Relaxed structures from a DFT study of the etch step *OH + *OH → *O + H2O(g) (H2O forming from OH and a neighbouring OH; once the site has reacted with 2 HF) on bare α-Al2O3(1-102)

They can include metastable forms, forms that only their symmetry keeps from distorting, and reference structures, such as a clean host or a free molecule. Many lattices were held, and may come from another functional. Learned potentials proposed many of the starting structures, and made any amorphous part.

A slab (60 Al and 90 O atoms), relaxed in r2SCAN+rVV10 with the first 50 atoms held:
150
Lattice="10.7983 0 0 0.6738 11.2722 0 0 0 22.5" pbc="T T F"
O 1.942 0.214 6
O 6.597 0.615 6
O 8.556 2.468 6
O 2.412 2.869 6
O 4.371 4.723 6
O 9.026 5.123 6
O 10.985 6.977 6
O 4.841 7.378 6
O 6.8 9.231 6
O 0.657 9.632 6
Al 8.32 0.701 6.405
Al 1.066 1.7 6.405
Al 4.136 2.955 6.405
Al 7.68 3.955 6.405
Al 10.75 5.21 6.405
Al 3.495 6.209 6.405
Al 6.565 7.464 6.405
Al 10.109 8.464 6.405
Al 2.38 9.719 6.405
Al 5.924 10.718 6.405
O 10.227 0.906 6.92
O 4.373 1.151 6.92
O 6.042 3.16 6.92
O 10.987 3.405 6.92
O 1.858 5.415 6.92
O 6.802 5.66 6.92
O 8.472 7.669 6.92
O 2.617 7.914 6.92
O 4.287 9.924 6.92
O 9.231 10.169 6.92
Al 2.884 0.315 7.686
Al 6.163 1.457 7.686
Al 9.498 2.569 7.686
Al 1.979 3.712 7.686
Al 5.314 4.824 7.686
Al 8.592 5.966 7.686
Al 1.129 7.078 7.686
Al 4.408 8.221 7.686
Al 7.743 9.333 7.686
Al 11.021 10.475 7.686
O 7.975 1.323 8.135
O 1.775 1.754 8.135
O 3.791 3.577 8.135
O 8.389 4.008 8.135
O 10.404 5.831 8.135
O 4.204 6.263 8.135
O 6.22 8.086 8.135
O 10.818 8.517 8.135
O 2.035 10.34 8.135
O 6.633 10.772 8.135
O 5.486 1.724 9.412
O 10.094 2.151 9.411
O 1.302 3.979 9.412
O 5.909 4.405 9.412
O 7.916 6.233 9.411
O 1.725 6.66 9.412
O 3.731 8.488 9.412
O 8.338 8.915 9.412
O 10.345 10.742 9.412
O 4.154 11.169 9.412
Al 8.593 0.927 9.804
Al 1.106 2.052 9.804
Al 4.408 3.181 9.804
Al 7.72 4.306 9.804
Al 11.022 5.436 9.803
Al 3.535 6.561 9.804
Al 6.837 7.691 9.804
Al 10.149 8.815 9.804
Al 2.653 9.945 9.804
Al 5.964 11.07 9.804
O 7.095 0.095 10.495
O 1.235 0.344 10.496
O 2.91 2.35 10.495
O 7.848 2.598 10.496
O 9.524 4.604 10.495
O 3.664 4.853 10.496
O 5.34 6.859 10.495
O 10.278 7.107 10.496
O 1.155 9.113 10.495
O 6.093 9.362 10.496
Al 3.04 0.641 11.187
Al 6.351 1.767 11.187
Al 9.654 2.896 11.187
Al 2.166 4.021 11.187
Al 5.469 5.15 11.187
Al 8.78 6.276 11.187
Al 1.284 7.404 11.187
Al 4.595 8.53 11.187
Al 7.898 9.659 11.187
Al 11.209 10.785 11.186
O 4.85 0.543 11.579
O 9.457 0.97 11.579
O 0.665 2.798 11.579
O 5.272 3.224 11.579
O 7.279 5.052 11.579
O 1.088 5.479 11.579
O 3.095 7.306 11.579
O 7.701 7.733 11.579
O 9.708 9.561 11.579
O 3.517 9.988 11.579
O 2.37 0.94 12.855
O 6.968 1.371 12.856
O 8.983 3.194 12.855
O 2.783 3.626 12.856
O 4.799 5.449 12.856
O 9.397 5.88 12.855
O 0.614 7.703 12.855
O 5.212 8.135 12.856
O 7.228 9.957 12.855
O 1.027 10.389 12.855
Al 5.446 0.126 13.305
Al 8.779 1.239 13.305
Al 1.262 2.38 13.305
Al 4.596 3.493 13.305
Al 7.875 4.635 13.305
Al 0.411 5.747 13.305
Al 3.691 6.889 13.305
Al 7.024 8.002 13.305
Al 10.305 9.144 13.305
Al 2.839 10.256 13.306
O 10.569 1.545 14.07
O 4.718 1.789 14.07
O 6.385 3.799 14.069
O 0.533 4.043 14.07
O 2.2 6.054 14.069
O 7.147 6.298 14.07
O 8.814 8.308 14.07
O 2.962 8.552 14.07
O 4.629 10.563 14.07
O 9.576 10.807 14.07
Al 3.08 0.995 14.582
Al 6.622 1.995 14.582
Al 9.693 3.249 14.582
Al 2.438 4.249 14.582
Al 5.509 5.504 14.582
Al 9.051 6.504 14.582
Al 1.324 7.758 14.582
Al 4.866 8.758 14.583
Al 7.938 10.012 14.582
Al 0.682 11.013 14.582
O 6.388 0.227 14.989
O 8.346 2.081 14.989
O 2.203 2.482 14.989
O 4.162 4.336 14.989
O 8.817 4.736 14.989
O 10.775 6.59 14.989
O 4.632 6.991 14.989
O 6.59 8.844 14.989
O 11.246 9.245 14.989
O 2.406 11.099 14.989

A slab (60 Al, 1 F, 1 H and 90 O atoms), relaxed in r2SCAN+rVV10 with the first 50 atoms held:
152
Lattice="10.7983 0 0 0.6738 11.2722 0 0 0 22.5" pbc="T T F"
O 1.942 0.214 6
O 6.597 0.615 6
O 8.556 2.468 6
O 2.412 2.869 6
O 4.371 4.723 6
O 9.026 5.123 6
O 10.985 6.977 6
O 4.841 7.378 6
O 6.8 9.231 6
O 0.657 9.632 6
Al 8.32 0.701 6.405
Al 1.066 1.7 6.405
Al 4.136 2.955 6.405
Al 7.68 3.955 6.405
Al 10.75 5.21 6.405
Al 3.495 6.209 6.405
Al 6.565 7.464 6.405
Al 10.109 8.464 6.405
Al 2.38 9.719 6.405
Al 5.924 10.718 6.405
O 10.227 0.906 6.92
O 4.373 1.151 6.92
O 6.042 3.16 6.92
O 10.987 3.405 6.92
O 1.858 5.415 6.92
O 6.802 5.66 6.92
O 8.472 7.669 6.92
O 2.617 7.914 6.92
O 4.287 9.924 6.92
O 9.231 10.169 6.92
Al 2.884 0.315 7.686
Al 6.163 1.457 7.686
Al 9.498 2.569 7.686
Al 1.979 3.712 7.686
Al 5.314 4.824 7.686
Al 8.592 5.966 7.686
Al 1.129 7.078 7.686
Al 4.408 8.221 7.686
Al 7.743 9.333 7.686
Al 11.021 10.475 7.686
O 7.975 1.323 8.135
O 1.775 1.754 8.135
O 3.791 3.577 8.135
O 8.389 4.008 8.135
O 10.404 5.831 8.135
O 4.204 6.263 8.135
O 6.22 8.086 8.135
O 10.818 8.517 8.135
O 2.035 10.34 8.135
O 6.633 10.772 8.135
O 5.484 1.726 9.413
O 10.091 2.15 9.411
O 1.305 3.977 9.411
O 5.905 4.404 9.414
O 7.916 6.232 9.409
O 1.726 6.659 9.412
O 3.733 8.49 9.411
O 8.341 8.915 9.41
O 10.345 10.744 9.412
O 4.153 11.172 9.412
Al 8.59 0.927 9.803
Al 1.106 2.062 9.802
Al 4.403 3.184 9.807
Al 7.717 4.309 9.802
Al 11.028 5.43 9.803
Al 3.534 6.558 9.805
Al 6.838 7.686 9.803
Al 10.152 8.812 9.804
Al 2.654 9.946 9.801
Al 5.964 11.07 9.804
O 7.094 0.096 10.495
O 1.236 0.35 10.498
O 2.908 2.354 10.508
O 7.845 2.599 10.495
O 9.524 4.603 10.491
O 3.658 4.851 10.507
O 5.34 6.854 10.493
O 10.281 7.105 10.493
O 1.157 9.115 10.493
O 6.094 9.361 10.494
Al 3.037 0.645 11.189
Al 6.343 1.777 11.186
Al 9.647 2.896 11.181
Al 2.175 4.02 11.223
Al 5.468 5.143 11.193
Al 8.785 6.272 11.185
Al 1.283 7.403 11.189
Al 4.597 8.527 11.181
Al 7.904 9.656 11.179
Al 11.208 10.786 11.181
O 4.848 0.542 11.578
O 9.46 0.971 11.584
O 0.657 2.802 11.566
O 5.255 3.224 11.589
O 7.279 5.048 11.574
O 1.09 5.474 11.584
O 3.097 7.311 11.573
O 7.705 7.731 11.574
O 9.712 9.562 11.576
O 3.517 9.991 11.576
O 9.401 5.868 12.849
O 0.618 7.715 12.847
O 5.216 8.133 12.847
O 7.24 9.954 12.848
O 2.365 0.959 12.869
O 6.966 1.37 12.851
O 8.987 3.183 12.855
O 2.737 3.592 12.936
O 4.789 5.444 12.852
O 1.033 10.395 12.851
Al 5.479 0.122 13.284
Al 8.784 1.243 13.308
Al 1.259 2.437 13.271
Al 4.541 3.51 13.33
Al 7.874 4.631 13.299
Al 0.422 5.722 13.319
Al 3.691 6.882 13.297
Al 7.027 8 13.298
Al 10.308 9.134 13.301
Al 2.826 10.223 13.285
O 2.199 6.088 14.049
O 4.645 10.549 14.043
O 10.61 1.55 14.103
O 4.706 1.783 14.072
O 6.389 3.793 14.058
O 0.529 4.002 14.082
O 7.146 6.299 14.056
O 8.813 8.311 14.066
O 2.971 8.557 14.069
O 9.587 10.81 14.068
Al 3.147 0.894 14.528
Al 6.622 2.004 14.576
Al 9.687 3.262 14.59
Al 5.517 5.494 14.581
Al 9.05 6.5 14.574
Al 1.325 7.743 14.584
Al 4.869 8.739 14.577
Al 7.945 10.007 14.581
Al 0.689 11.004 14.575
Al 2.409 4.426 14.906
O 6.391 0.228 14.976
O 8.352 2.075 14.984
O 4.188 4.325 14.985
O 8.8 4.738 14.982
O 10.766 6.589 14.961
O 4.635 6.982 14.977
O 6.59 8.846 14.982
O 11.257 9.243 14.982
O 2.422 11.095 14.996
O 2.278 2.405 15.117
H 1.716 2.268 15.89
F 1.802 4.611 16.466

A slab (60 Al, 2 F, 2 H and 90 O atoms), relaxed in r2SCAN+rVV10 with the first 50 atoms held:
154
Lattice="10.7983 0 0 0.6738 11.2722 0 0 0 22.5" pbc="T T F"
O 1.942 0.214 6
O 6.597 0.615 6
O 8.556 2.468 6
O 2.412 2.869 6
O 4.371 4.723 6
O 9.026 5.123 6
O 10.985 6.977 6
O 4.841 7.378 6
O 6.8 9.231 6
O 0.657 9.632 6
Al 8.32 0.701 6.405
Al 1.066 1.7 6.405
Al 4.136 2.955 6.405
Al 7.68 3.955 6.405
Al 10.75 5.21 6.405
Al 3.495 6.209 6.405
Al 6.565 7.464 6.405
Al 10.109 8.464 6.405
Al 2.38 9.719 6.405
Al 5.924 10.718 6.405
O 10.227 0.906 6.92
O 4.373 1.151 6.92
O 6.042 3.16 6.92
O 10.987 3.405 6.92
O 1.858 5.415 6.92
O 6.802 5.66 6.92
O 8.472 7.669 6.92
O 2.617 7.914 6.92
O 4.287 9.924 6.92
O 9.231 10.169 6.92
Al 2.884 0.315 7.686
Al 6.163 1.457 7.686
Al 9.498 2.569 7.686
Al 1.979 3.712 7.686
Al 5.314 4.824 7.686
Al 8.592 5.966 7.686
Al 1.129 7.078 7.686
Al 4.408 8.221 7.686
Al 7.743 9.333 7.686
Al 11.021 10.475 7.686
O 7.975 1.323 8.135
O 1.775 1.754 8.135
O 3.791 3.577 8.135
O 8.389 4.008 8.135
O 10.404 5.831 8.135
O 4.204 6.263 8.135
O 6.22 8.086 8.135
O 10.818 8.517 8.135
O 2.035 10.34 8.135
O 6.633 10.772 8.135
O 5.486 1.719 9.405
O 10.09 2.151 9.405
O 1.309 3.982 9.407
O 5.909 4.41 9.407
O 7.915 6.232 9.413
O 1.728 6.66 9.414
O 3.732 8.49 9.417
O 8.339 8.915 9.411
O 10.345 10.741 9.411
O 4.147 11.171 9.416
Al 8.596 0.927 9.805
Al 1.095 2.054 9.792
Al 4.419 3.175 9.794
Al 7.72 4.306 9.803
Al 11.02 5.43 9.804
Al 3.538 6.563 9.806
Al 6.843 7.695 9.805
Al 10.149 8.813 9.806
Al 2.647 9.95 9.806
Al 5.961 11.076 9.806
O 7.093 0.095 10.493
O 1.231 0.352 10.504
O 2.913 2.358 10.507
O 7.843 2.598 10.487
O 9.523 4.6 10.496
O 3.671 4.854 10.509
O 5.342 6.858 10.505
O 10.28 7.1 10.499
O 1.155 9.114 10.496
O 6.092 9.365 10.496
Al 3.037 0.645 11.198
Al 6.37 1.751 11.201
Al 9.622 2.888 11.201
Al 2.182 4.017 11.185
Al 5.48 5.152 11.186
Al 8.773 6.266 11.194
Al 1.286 7.406 11.183
Al 4.598 8.54 11.186
Al 7.9 9.667 11.191
Al 11.192 10.795 11.195
O 0.658 2.812 11.536
O 5.285 3.22 11.542
O 4.841 0.55 11.582
O 9.445 0.975 11.583
O 7.281 5.043 11.591
O 1.106 5.47 11.582
O 3.098 7.31 11.583
O 7.706 7.736 11.574
O 9.709 9.559 11.578
O 3.51 9.995 11.589
O 2.329 0.974 12.873
O 6.925 1.391 12.882
O 8.997 3.165 12.873
O 2.812 3.58 12.908
O 4.76 5.402 12.887
O 9.406 5.867 12.851
O 0.623 7.698 12.854
O 5.214 8.125 12.854
O 7.231 9.96 12.859
O 1.026 10.379 12.856
Al 1.141 2.364 13.207
Al 4.663 3.431 13.227
Al 5.5 0.195 13.325
Al 7.932 4.559 13.33
Al 0.392 5.736 13.286
Al 3.705 6.903 13.3
Al 7.046 8.025 13.299
Al 10.301 9.149 13.305
Al 2.82 10.231 13.308
Al 8.719 1.33 13.364
O 0.593 4.023 14.026
O 7.179 6.32 14.044
O 10.581 1.521 14.066
O 4.632 1.8 14.061
O 6.342 3.841 14.066
O 2.233 6.056 14.07
O 8.827 8.308 14.069
O 2.971 8.545 14.087
O 4.626 10.565 14.058
O 9.57 10.822 14.081
Al 2.368 4.299 14.521
Al 5.607 5.538 14.527
Al 3.098 0.927 14.556
Al 9.054 6.495 14.578
Al 1.317 7.755 14.581
Al 4.884 8.759 14.582
Al 7.941 10.025 14.591
Al 11.451 11.019 14.58
O 6.362 0.209 15.007
Al 6.557 2.031 14.979
O 8.326 2.078 15.038
Al 9.744 3.211 14.972
O 8.812 4.742 14.996
O 10.791 6.565 14.97
O 4.656 6.963 14.974
O 6.599 8.837 14.986
O 11.25 9.242 14.984
O 2.393 11.115 14.999
O 4.119 4.34 15.133
O 2.238 2.487 15.186
H 1.456 2.401 15.79
H 4.471 3.662 15.765
F 5.733 2.652 16.363
F 10.733 2.949 16.361

A slab (60 Al, 2 F, 2 H and 90 O atoms), relaxed in r2SCAN+rVV10 with the first 50 atoms held:
154
Lattice="10.7983 0 0 0.6738 11.2722 0 0 0 22.5" pbc="T T F"
O 1.942 0.214 6
O 6.597 0.615 6
O 8.556 2.468 6
O 2.412 2.869 6
O 4.371 4.723 6
O 9.026 5.123 6
O 10.985 6.977 6
O 4.841 7.378 6
O 6.8 9.231 6
O 0.657 9.632 6
Al 8.32 0.701 6.405
Al 1.066 1.7 6.405
Al 4.136 2.955 6.405
Al 7.68 3.955 6.405
Al 10.75 5.21 6.405
Al 3.495 6.209 6.405
Al 6.565 7.464 6.405
Al 10.109 8.464 6.405
Al 2.38 9.719 6.405
Al 5.924 10.718 6.405
O 10.227 0.906 6.92
O 4.373 1.151 6.92
O 6.042 3.16 6.92
O 10.987 3.405 6.92
O 1.858 5.415 6.92
O 6.802 5.66 6.92
O 8.472 7.669 6.92
O 2.617 7.914 6.92
O 4.287 9.924 6.92
O 9.231 10.169 6.92
Al 2.884 0.315 7.686
Al 6.163 1.457 7.686
Al 9.498 2.569 7.686
Al 1.979 3.712 7.686
Al 5.314 4.824 7.686
Al 8.592 5.966 7.686
Al 1.129 7.078 7.686
Al 4.408 8.221 7.686
Al 7.743 9.333 7.686
Al 11.021 10.475 7.686
O 7.975 1.323 8.135
O 1.775 1.754 8.135
O 3.791 3.577 8.135
O 8.389 4.008 8.135
O 10.404 5.831 8.135
O 4.204 6.263 8.135
O 6.22 8.086 8.135
O 10.818 8.517 8.135
O 2.035 10.34 8.135
O 6.633 10.772 8.135
O 5.483 1.725 9.412
O 10.095 2.152 9.407
O 1.306 3.978 9.411
O 5.908 4.407 9.412
O 7.915 6.231 9.411
O 1.726 6.661 9.412
O 3.732 8.489 9.411
O 8.338 8.915 9.41
O 10.347 10.743 9.411
O 4.148 11.173 9.412
Al 8.594 0.931 9.807
Al 1.101 2.052 9.8
Al 4.41 3.182 9.806
Al 7.721 4.304 9.805
Al 11.021 5.433 9.803
Al 3.536 6.557 9.804
Al 6.841 7.688 9.801
Al 10.148 8.814 9.802
Al 2.658 9.954 9.801
Al 5.955 11.075 9.802
O 7.089 0.097 10.494
O 1.241 0.352 10.518
O 2.911 2.348 10.513
O 7.847 2.597 10.489
O 9.527 4.602 10.493
O 3.66 4.851 10.504
O 5.34 6.856 10.495
O 10.276 7.105 10.496
O 1.158 9.119 10.495
O 6.091 9.363 10.489
Al 3.032 0.655 11.227
Al 6.354 1.77 11.188
Al 9.648 2.899 11.198
Al 2.166 4.015 11.191
Al 5.482 5.146 11.191
Al 8.771 6.265 11.192
Al 1.284 7.405 11.179
Al 4.6 8.528 11.173
Al 7.891 9.662 11.18
Al 11.204 10.789 11.188
O 4.839 0.545 11.583
O 9.456 0.97 11.572
O 0.67 2.791 11.562
O 5.271 3.226 11.575
O 7.287 5.04 11.587
O 1.093 5.477 11.576
O 3.093 7.319 11.579
O 7.698 7.731 11.574
O 9.706 9.56 11.572
O 3.525 9.993 11.567
O 4.791 5.445 12.85
O 0.605 7.712 12.84
O 7.213 9.949 12.844
O 6.961 1.384 12.851
O 9.008 3.177 12.867
O 2.778 3.57 12.88
O 9.392 5.878 12.856
O 5.2 8.136 12.852
O 1.048 10.386 12.861
O 2.364 0.906 12.975
Al 5.445 0.13 13.296
Al 8.785 1.335 13.31
Al 1.227 2.363 13.269
Al 4.606 3.491 13.302
Al 7.926 4.58 13.335
Al 0.383 5.731 13.292
Al 3.708 6.904 13.293
Al 7.022 7.99 13.301
Al 10.275 9.114 13.279
Al 2.868 10.269 13.256
O 10.592 1.499 14.043
O 0.585 4.047 14.038
O 2.204 6.098 14.036
O 9.552 10.813 14.036
O 4.724 1.808 14.053
O 6.378 3.804 14.084
O 7.143 6.297 14.068
O 8.808 8.304 14.063
O 2.947 8.599 14.102
O 4.594 10.543 14.071
Al 2.416 4.337 14.524
Al 11.345 11.008 14.521
Al 6.611 1.986 14.597
Al 5.515 5.496 14.577
Al 9.037 6.493 14.592
Al 1.309 7.759 14.558
Al 4.878 8.755 14.59
Al 7.924 10.013 14.569
Al 3.277 0.96 14.843
Al 9.757 3.228 14.945
O 6.369 0.215 14.957
O 8.326 2.07 14.995
O 4.126 4.338 14.969
O 8.811 4.744 15.002
O 10.774 6.591 14.969
O 4.625 6.988 14.976
O 6.594 8.834 14.98
O 11.233 9.252 14.987
O 2.17 2.485 15.078
O 2.293 11.121 15.128
H 1.461 2.425 15.766
H 2.473 10.574 15.903
F 3.697 0.675 16.448
F 10.697 2.916 16.352

A slab (60 Al, 2 F, 2 H and 90 O atoms), relaxed in r2SCAN+rVV10 with the first 50 atoms held:
154
Lattice="10.7983 0 0 0.6738 11.2722 0 0 0 22.5" pbc="T T F"
O 1.942 0.214 6
O 6.597 0.615 6
O 8.556 2.468 6
O 2.412 2.869 6
O 4.371 4.723 6
O 9.026 5.123 6
O 10.985 6.977 6
O 4.841 7.378 6
O 6.8 9.231 6
O 0.657 9.632 6
Al 8.32 0.701 6.405
Al 1.066 1.7 6.405
Al 4.136 2.955 6.405
Al 7.68 3.955 6.405
Al 10.75 5.21 6.405
Al 3.495 6.209 6.405
Al 6.565 7.464 6.405
Al 10.109 8.464 6.405
Al 2.38 9.719 6.405
Al 5.924 10.718 6.405
O 10.227 0.906 6.92
O 4.373 1.151 6.92
O 6.042 3.16 6.92
O 10.987 3.405 6.92
O 1.858 5.415 6.92
O 6.802 5.66 6.92
O 8.472 7.669 6.92
O 2.617 7.914 6.92
O 4.287 9.924 6.92
O 9.231 10.169 6.92
Al 2.884 0.315 7.686
Al 6.163 1.457 7.686
Al 9.498 2.569 7.686
Al 1.979 3.712 7.686
Al 5.314 4.824 7.686
Al 8.592 5.966 7.686
Al 1.129 7.078 7.686
Al 4.408 8.221 7.686
Al 7.743 9.333 7.686
Al 11.021 10.475 7.686
O 7.975 1.323 8.135
O 1.775 1.754 8.135
O 3.791 3.577 8.135
O 8.389 4.008 8.135
O 10.404 5.831 8.135
O 4.204 6.263 8.135
O 6.22 8.086 8.135
O 10.818 8.517 8.135
O 2.035 10.34 8.135
O 6.633 10.772 8.135
O 5.486 1.725 9.414
O 10.088 2.15 9.406
O 1.304 3.982 9.408
O 5.909 4.405 9.414
O 7.914 6.232 9.415
O 1.722 6.66 9.413
O 3.735 8.486 9.404
O 8.34 8.913 9.414
O 10.347 10.74 9.414
O 4.154 11.178 9.406
Al 8.593 0.924 9.807
Al 1.093 2.057 9.792
Al 4.415 3.187 9.805
Al 7.72 4.31 9.807
Al 11.015 5.437 9.805
Al 3.535 6.562 9.807
Al 6.843 7.69 9.805
Al 10.149 8.812 9.805
Al 2.658 9.94 9.791
Al 5.965 11.07 9.803
O 7.091 0.093 10.502
O 1.238 0.352 10.506
O 2.909 2.356 10.506
O 7.846 2.597 10.494
O 9.522 4.604 10.496
O 3.664 4.852 10.505
O 5.344 6.854 10.491
O 10.273 7.105 10.5
O 1.159 9.117 10.499
O 6.094 9.364 10.492
Al 3.033 0.653 11.18
Al 6.354 1.768 11.191
Al 9.632 2.901 11.194
Al 2.171 4.025 11.181
Al 5.483 5.154 11.198
Al 8.764 6.275 11.206
Al 1.287 7.401 11.189
Al 4.614 8.515 11.185
Al 7.895 9.649 11.197
Al 11.208 10.785 11.193
O 0.656 2.806 11.542
O 3.531 9.993 11.532
O 4.836 0.55 11.583
O 9.464 0.969 11.58
O 5.271 3.224 11.58
O 7.288 5.038 11.593
O 1.09 5.473 11.582
O 3.095 7.316 11.571
O 7.689 7.736 11.593
O 9.713 9.563 11.584
O 0.593 7.706 12.846
O 2.317 0.935 12.907
O 6.962 1.377 12.859
O 9.019 3.168 12.878
O 2.77 3.563 12.885
O 4.792 5.442 12.859
O 9.393 5.869 12.864
O 5.177 8.145 12.864
O 7.221 9.954 12.859
O 1.072 10.384 12.869
Al 1.178 2.402 13.226
Al 2.884 10.17 13.2
Al 5.456 0.106 13.29
Al 8.805 1.318 13.322
Al 4.612 3.512 13.3
Al 7.933 4.582 13.341
Al 0.389 5.738 13.302
Al 3.744 6.968 13.32
Al 6.943 8.011 13.34
Al 10.273 9.115 13.301
O 2.211 6.094 14.04
O 4.578 10.6 14.026
O 10.622 1.488 14.06
O 4.702 1.812 14.068
O 6.385 3.793 14.086
O 0.599 4.033 14.058
O 7.142 6.298 14.082
O 8.806 8.313 14.086
O 2.919 8.564 14.051
O 9.573 10.815 14.059
Al 3.164 0.964 14.521
Al 2.432 4.348 14.527
Al 11.405 10.995 14.55
Al 6.627 1.987 14.587
Al 5.516 5.501 14.586
Al 9.03 6.505 14.593
Al 1.318 7.751 14.568
Al 7.927 10.007 14.591
O 6.357 0.224 14.975
O 8.338 2.063 15.004
Al 9.756 3.231 14.968
O 4.136 4.323 14.977
O 8.815 4.744 15.011
O 10.772 6.586 14.973
O 4.63 6.969 15.001
Al 4.804 8.792 14.957
O 6.586 8.853 15.004
O 11.257 9.253 14.998
O 2.228 2.447 15.13
O 2.386 11.132 15.179
H 1.471 2.369 15.762
H 2.737 10.428 15.783
F 10.717 2.9 16.359
F 4.026 9.437 16.353

A slab (60 Al, 2 F, 2 H and 90 O atoms), relaxed in r2SCAN+rVV10 with the first 50 atoms held:
154
Lattice="10.7983 0 0 0.6738 11.2722 0 0 0 22.5" pbc="T T F"
O 1.942 0.214 6
O 6.597 0.615 6
O 8.556 2.468 6
O 2.412 2.869 6
O 4.371 4.723 6
O 9.026 5.123 6
O 10.985 6.977 6
O 4.841 7.378 6
O 6.8 9.231 6
O 0.657 9.632 6
Al 8.32 0.701 6.405
Al 1.066 1.7 6.405
Al 4.136 2.955 6.405
Al 7.68 3.955 6.405
Al 10.75 5.21 6.405
Al 3.495 6.209 6.405
Al 6.565 7.464 6.405
Al 10.109 8.464 6.405
Al 2.38 9.719 6.405
Al 5.924 10.718 6.405
O 10.227 0.906 6.92
O 4.373 1.151 6.92
O 6.042 3.16 6.92
O 10.987 3.405 6.92
O 1.858 5.415 6.92
O 6.802 5.66 6.92
O 8.472 7.669 6.92
O 2.617 7.914 6.92
O 4.287 9.924 6.92
O 9.231 10.169 6.92
Al 2.884 0.315 7.686
Al 6.163 1.457 7.686
Al 9.498 2.569 7.686
Al 1.979 3.712 7.686
Al 5.314 4.824 7.686
Al 8.592 5.966 7.686
Al 1.129 7.078 7.686
Al 4.408 8.221 7.686
Al 7.743 9.333 7.686
Al 11.021 10.475 7.686
O 7.975 1.323 8.135
O 1.775 1.754 8.135
O 3.791 3.577 8.135
O 8.389 4.008 8.135
O 10.404 5.831 8.135
O 4.204 6.263 8.135
O 6.22 8.086 8.135
O 10.818 8.517 8.135
O 2.035 10.34 8.135
O 6.633 10.772 8.135
O 5.485 1.727 9.415
O 10.093 2.15 9.408
O 1.301 3.978 9.415
O 5.911 4.414 9.408
O 7.917 6.236 9.413
O 1.716 6.659 9.416
O 3.728 8.48 9.4
O 8.342 8.914 9.417
O 10.348 10.735 9.418
O 4.156 11.178 9.4
Al 8.598 0.924 9.809
Al 1.094 2.06 9.8
Al 4.412 3.196 9.806
Al 7.726 4.313 9.807
Al 11.015 5.436 9.808
Al 3.524 6.556 9.805
Al 6.847 7.691 9.803
Al 10.152 8.815 9.807
Al 2.65 9.931 9.784
Al 5.97 11.069 9.8
O 7.091 0.09 10.499
O 1.237 0.343 10.499
O 2.91 2.355 10.504
O 7.852 2.598 10.482
O 9.524 4.608 10.495
O 3.659 4.854 10.506
O 5.341 6.858 10.486
O 10.271 7.109 10.505
O 1.158 9.118 10.518
O 6.093 9.362 10.487
Al 3.029 0.652 11.149
Al 6.362 1.782 11.176
Al 9.646 2.906 11.197
Al 2.162 4.018 11.207
Al 5.488 5.166 11.187
Al 8.764 6.28 11.212
Al 1.275 7.391 11.203
Al 4.614 8.501 11.173
Al 7.893 9.646 11.199
Al 11.21 10.786 11.213
O 3.543 9.984 11.504
O 4.83 0.545 11.579
O 9.468 0.967 11.579
O 0.664 2.796 11.577
O 5.282 3.243 11.562
O 7.29 5.051 11.589
O 1.081 5.472 11.595
O 3.085 7.316 11.578
O 7.682 7.742 11.6
O 9.713 9.564 11.601
O 6.986 1.371 12.832
O 2.294 0.896 12.874
O 9.005 3.176 12.856
O 2.786 3.584 12.882
O 4.8 5.466 12.858
O 9.39 5.878 12.872
O 0.59 7.708 12.859
O 5.148 8.162 12.862
O 7.199 9.949 12.86
O 1.08 10.401 12.919
Al 2.891 10.156 13.134
Al 5.489 0.123 13.262
Al 8.81 1.348 13.316
Al 1.166 2.381 13.316
Al 4.623 3.583 13.269
Al 7.943 4.587 13.335
Al 0.392 5.711 13.335
Al 3.726 6.964 13.333
Al 10.247 9.089 13.316
Al 6.903 8.023 13.354
O 4.801 1.868 13.956
O 10.577 1.466 14.075
O 6.396 3.827 14.068
O 0.58 4.019 14.105
O 2.204 6.073 14.073
O 7.125 6.327 14.096
O 8.769 8.322 14.112
O 2.904 8.596 14.071
O 4.481 10.676 14.093
O 9.527 10.808 14.067
Al 3.287 1.133 14.355
Al 6.632 2.02 14.551
Al 2.422 4.249 14.593
Al 5.515 5.521 14.604
Al 9.011 6.511 14.6
Al 1.306 7.738 14.582
Al 7.891 10.014 14.605
Al 11.287 10.987 14.593
O 6.329 0.249 14.953
O 8.321 2.076 14.995
O 2.226 2.342 15.024
O 4.151 4.321 14.982
O 8.791 4.757 15.01
O 10.751 6.591 14.983
O 4.609 6.988 15.016
Al 4.733 8.817 15.018
O 6.522 8.892 15.014
O 11.233 9.24 15.003
Al 9.738 3.248 15.058
O 1.286 0.064 15.721
H 1.486 1.047 15.878
H 2.517 10.685 16.22
F 3.926 9.498 16.389
F 10.535 2.942 16.506
